[LAK on r2SCAN geometries] In-Ga-O in the amorphous phase (In:Ga at. ratio 1:2), In atom (neighbours O at 2.10, 2.14, 2.16, 2.43 and 2.44 Å; nearest metal Ga at 2.90 Å; 3.36 Å from the defect) with the most spin in its sphere at an O vacancy holding one H (charge 0; as H on metal; the missing O was bonded to 1 In and 2 Ga; nearest metals Ga at 1.7 Å, Ga at 1.9 Å, Ga at 3.0 Å, Ga at 3.2 Å and In at 3.3 Å) (remark: not checked against measurements; a learned potential made the glass; it may ionize in a larger cell; the isotropic part lacks core polarization; this form is never the stable one in HSE06): isotropic ¹¹⁵In hyperfine coupling = 2595 MHz, principal ¹¹⁵In hyperfine value (smallest in size) = 2534 MHz, principal ¹¹⁵In hyperfine value (middle in size) = 2540 MHz, principal ¹¹⁵In hyperfine value (largest in size) = 2710 MHz
[r2SCAN+rVV10] bare Cu(111), surface Cu atom (bonded to 9 Cu, and to I and In of the adsorbate; level with the adsorbate-free surface's top heavy atom) beside reacted InI3 (split into In (on Cu) and 3 × I (on Cu)), coverage 1.14 per nm² (remark: other products may be lower): shortest bond length Cu-Cu = 2.49 Å, longest bond length Cu-Cu = 2.55 Å, bond length Cu-I (to the adsorbate) = 2.82 Å, bond length Cu-In (to the adsorbate) = 2.93 Å
[PBEsol on HSE06 geometries] monoclinic ZrO2, defect pair of Cl incorporated on the O sublattice and Hf incorporated on the Zr sublattice, charge 0, spin 1/2, on the O site with 3 Zr at a mean 2.09 Å, about C1 symmetry, nucleus: Zr with 7 O at 2.06 to 2.30 Å, 3.3 Å from the atom with the most spin: net spin on the atom (in its Voronoi cell) = 0.027 electrons
[HSE06] near-interfacial O_i defect in an a-HfO2/a-InGaZnO4 stack, 0.7 Å inward from interface 1 in amorphous InGaZnO4, bonded to 1 In + 1 O at q = +1 and to 1 Ga + 1 In + 1 Zn at q = -2 (remark: one site in one model; this method missed its lab check): transition level above valence band of amorphous InGaZnO4 (+1/0) = 1.45 eV, transition level below conduction band of amorphous InGaZnO4 (+1/0) = 1.17 eV, transition level above valence band of amorphous HfO2 (+1/0) = 1.19 eV, transition level below conduction band of amorphous HfO2 (+1/0) = 4.36 eV